Simulation summary

Compound  System  Functional  Remark  Result
vacancy on the Si sublattice near the nitrided SiO₂/4H-SiC interface on the polar faces  5.8 Å into the 4H-SiC from interface 1, the Si face, (0001), of 4H-SiC against nitrided SiO2, at a site bonded to 4 C  r2SCAN  one site in one model; the defect moves or rebonds away from this site; includes a wider rearrangement of the stack; the same calculation in HSE06 missed its lab check  U_eff = E(q+1) + E(q−1) − 2E(q) at q = +1 0.60 eV; U_eff = E(q+1) + E(q−1) − 2E(q) at q = 0 -0.05 eV
near-interface oxygen interstitial in a-HfO₂/ML-MoS₂  0.4 Å into the monolayer MoS2 from interface 1, bonded to 3 Hf at charge +1, bonded to 3 Hf at charge -2  HISS  one site in one model; includes a wider rearrangement of the stack; the defect moves or rebonds away from this site; not converged with the cell's size; its depth differs with its charge; the same calculation in HSE06 missed its lab check  U_eff = E(q+1) + E(q−1) − 2E(q) at q = 0 3.70 eV; U_eff = E(q+1) + E(q−1) − 2E(q) at q = -1 -2.44 eV
In-site vacancy near the interface of Al₂O₃ atop In-terminated InP(001)  6.5 Å deep in InP, measured from interface 1 (upper cation-terminated (001) face of InP against Al₂O₃), 4 P neighbours  HSE06  one site in one model; the defect moves or rebonds away from this site; this method missed its lab check  U_eff = E(q+1) + E(q−1) − 2E(q) at q = -1 -0.38 eV; U_eff = E(q+1) + E(q−1) − 2E(q) at q = -2 0.05 eV
N_O substitutional defect near the Al₂O₃/Al₀.₂₅Ga₀.₇₅N(0001) interface  a-Al₂O₃ on Ga-face Al₀.₂₅Ga₀.₇₅N(0001), interface 1, 1.0 Å into the a-Al₂O₃, 2 Al + 1 Ga neighbours  r2SCAN  one site in one model; a nearby site is lower; a lower state of another sort isn't counted; includes a wider rearrangement of the stack; not converged with the cell's size; the same calculation in HSE06 missed its lab check  U_eff = E(q+1) + E(q−1) − 2E(q) at q = +3 0.40 eV; U_eff = E(q+1) + E(q−1) − 2E(q) at q = +2 0.79 eV
hydrogen interstitial close to the amorphous Y₂O₃/amorphous SiO₂ interface  5.6 Å deep in a-Y₂O₃ from interface 2, 1 O + 1 Y bonded in charge state +1, 4 Y bonded in charge state -2  HSE06  one site in one model; the H stays a proton, with its electrons on the stack's own atoms; its depth differs with its charge; this method missed its lab check  U_eff = E(q+1) + E(q−1) − 2E(q) at q = 0 -2.06 eV; U_eff = E(q+1) + E(q−1) − 2E(q) at q = -1 3.60 eV
H interstitial near the Si₃N₄–Si(111) interface  0.6 Å inside a-Si₃N₄ from interface 1, coordinated by 1 N (q = +1) or 1 Si (q = -1)  r2SCAN  one site in one model; its rebonding leaves an atom further out short of a bond; the same calculation in HSE06 missed its lab check  U_eff = E(q+1) + E(q−1) − 2E(q) at q = 0 -0.74 eV
O-vacancy defect near the interface of an amorphous La₂O₃ film on amorphous HfO₂  d = 2.2 Å from interface 2 into a-HfO₂, local coordination 4 × Hf  r2SCAN  one site in one model; the same calculation in HSE06 missed its lab check  U_eff = E(q+1) + E(q−1) − 2E(q) at q = 0 0.74 eV; U_eff = E(q+1) + E(q−1) − 2E(q) at q = -1 0.04 eV
oxygen interstitial close to the amorphous ZrO₂/amorphous Al₂O₃ interface  3.2 Å inside a-ZrO₂ from interface 2, coordinated by 2 O (q = +2) or 3 Zr (q = -2)  HISS  one site in one model; the defect moves or rebonds away from this site; its depth differs with its charge; the same calculation in HSE06 missed its lab check  U_eff = E(q+1) + E(q−1) − 2E(q) at q = 0 0.74 eV; U_eff = E(q+1) + E(q−1) − 2E(q) at q = -1 -0.41 eV
germanium vacancy close to the interface between SiO₂ and Si₀.₅Ge₀.₅(001) strained to the Si lattice constant  3.3 Å from interface 2 on the Si₀.₅Ge₀.₅ side, at a site with 2 Ge and 2 Si nearest neighbours  HSE06  one site in one model; a nearby site is lower; a lower state of another sort isn't counted; not converged with the cell's size; this method missed its lab check  U_eff = E(q+1) + E(q−1) − 2E(q) at q = 0 0.22 eV
nitrogen vacancy near the Al₂SiO₅/GaN(0001) interface  interface 1: Ga-polar GaN(0001) against Al₂SiO₅, site 4.1 Å into GaN with 4 Ga neighbours  HISS  one site in one model; the same calculation in HSE06 missed its lab check  U_eff = E(q+1) + E(q−1) − 2E(q) at q = +2 -0.04 eV; U_eff = E(q+1) + E(q−1) − 2E(q) at q = +1 2.69 eV; U_eff = E(q+1) + E(q−1) − 2E(q) at q = 0 0.08 eV
H interstitial near the Si₂N₂O–Si(001) interface  1.3 Å into the Si from interface 2, bonded to 2 Si at charge +1, bonded to 1 Si at charge -1  HISS  one site in one model; the same calculation in HSE06 missed its lab check  U_eff = E(q+1) + E(q−1) − 2E(q) at q = 0 0.36 eV
near-interfacial V_Si center in a HfO₂-on-Si(001) stack  4.6 Å into the Si from interface 2, the lower (001) face of Si against HfO2, at a site bonded to 4 Si  HISS  one site in one model; a nearby site is lower; a lower state of another sort isn't counted; the defect moves or rebonds away from this site; not converged with the cell's size; the same calculation in HSE06 missed its lab check  U_eff = E(q+1) + E(q−1) − 2E(q) at q = 0 0.87 eV; U_eff = E(q+1) + E(q−1) − 2E(q) at q = -1 0.28 eV
O-vacancy defect near the interface of an amorphous ZrO₂ film on amorphous SiO₂  d = 2.0 Å from interface 2 into a-ZrO₂, local coordination 3 × Zr  HSE06  one site in one model; not converged with the cell's size; a lower structure may be missing; this method missed its lab check  U_eff = E(q+1) + E(q−1) − 2E(q) at q = +1 -0.47 eV
oxygen interstitial close to the amorphous Al₂O₃/amorphous InGaZnO₄ interface  0.9 Å inside a-Al₂O₃ from interface 2, coordinated by 2 O (q = +2) or 3 Al (q = -2)  HISS  one site in one model; not converged with the cell's size; the same calculation in HSE06 missed its lab check  U_eff = E(q+1) + E(q−1) − 2E(q) at q = -1 -0.90 eV
interstitial H near the interface of HfO2 on In-terminated InAs(001)  1.8 Å into the InAs from interface 1, the upper cation-terminated (001) face of InAs against HfO2, bonded to 1 O at charge +1, bonded to 1 In at charge -1  HSE06  one site in one model; its depth differs with its charge; this method missed its lab check  U_eff = E(q+1) + E(q−1) − 2E(q) at q = 0 -1.96 eV
Zn replacing Hf near the interface of an amorphous HfO₂ layer on amorphous In₃GaZn₂O₈  d = 0.1 Å from interface 1 into a-In₃GaZn₂O₈, local coordination 6 × O  TASK  one site in one model; involves a charge at which the stack's own anions bond to each other; the same calculation in HSE06 missed its lab check  U_eff = E(q+1) + E(q−1) − 2E(q) at q = -1 -0.45 eV
a Ge vacancy near the interface of GeO2 on Ge(001)  3.5 Å into the Ge from interface 1, at a site bonded to 4 Ge  HSE06  one site in one model; a nearby site is lower; a lower state of another sort isn't counted; not converged with the cell's size; this method missed its lab check  U_eff = E(q+1) + E(q−1) − 2E(q) at q = 0 0.31 eV; U_eff = E(q+1) + E(q−1) − 2E(q) at q = -1 0.29 eV; U_eff = E(q+1) + E(q−1) − 2E(q) at q = -2 0.55 eV
O-vacancy defect near the interface of an amorphous La₂O₃ film on amorphous SiO₂  d = 3.1 Å from interface 1 into a-La₂O₃, local coordination 4 × La  HISS  one site in one model; not converged with the cell's size; a charge may be bound only by the small cell; the same calculation in HSE06 missed its lab check  U_eff = E(q+1) + E(q−1) − 2E(q) at q = -1 0.44 eV
N_O near the SiO₂/Si₃N₄ interface  d = 5.2 Å from interface 2 into a-SiO₂, local coordination 2 × Si  HSE06  one site in one model; not converged with the cell's size; this method missed its lab check  U_eff = E(q+1) + E(q−1) − 2E(q) at q = 0 1.94 eV
Si vacancy near the relaxed Si₀.₂₅Ge₀.₇₅(001)/SiO₂ interface  1.0 Å into the Si0.25Ge0.75 from interface 1, at a site bonded to 1 Ge + 1 O + 2 Si  r2SCAN  one site in one model; a nearby site is lower; a lower state of another sort isn't counted; includes a wider rearrangement of the stack; its rebonding leaves an atom further out short of a bond; the same calculation in HSE06 missed its lab check  U_eff = E(q+1) + E(q−1) − 2E(q) at q = 0 0.53 eV
near-interface hydrogen interstitial in a-Al₂O₃/ML-MoS₂  2.4 Å inside a-Al₂O₃ from interface 1, coordinated by 1 O (q = +1) or 1 H (q = -1)  r2SCAN+rVV10  one site in one model; the defect moves or rebonds away from this site; its depth differs with its charge; the same calculation in HSE06 missed its lab check  U_eff = E(q+1) + E(q−1) − 2E(q) at q = 0 -3.10 eV
near-interface oxygen vacancy in the a-Al₂O₃/SnO(001) stack  d = 6.1 Å from interface 2 into a-Al₂O₃, local coordination 3 × Al  HISS  one site in one model; not converged with the cell's size; a lower structure may be missing; the same calculation in HSE06 missed its lab check  U_eff = E(q+1) + E(q−1) − 2E(q) at q = +1 -1.22 eV
an As vacancy near the interface of pseudomorphic Al0.25Ga0.75As on GaAs(001)  0.7 Å into the GaAs from interface 1, at a site bonded to 4 Ga  HSE06  one site in one model; this method missed its lab check  U_eff = E(q+1) + E(q−1) − 2E(q) at q = +2 -0.32 eV; U_eff = E(q+1) + E(q−1) − 2E(q) at q = +1 0.99 eV; U_eff = E(q+1) + E(q−1) − 2E(q) at q = 0 -0.16 eV
N replacing O near the interface of an amorphous HfO₂ layer on amorphous InGa₃Zn₂O₈  1.9 Å from interface 1 in a-HfO₂, coordinated by 3 Hf and 1 Zn  r2SCAN  one site in one model; includes a wider rearrangement of the stack; not converged with the cell's size; the same calculation in HSE06 missed its lab check  U_eff = E(q+1) + E(q−1) − 2E(q) at q = +4 1.10 eV; U_eff = E(q+1) + E(q−1) − 2E(q) at q = +3 0.14 eV; U_eff = E(q+1) + E(q−1) − 2E(q) at q = +2 -0.99 eV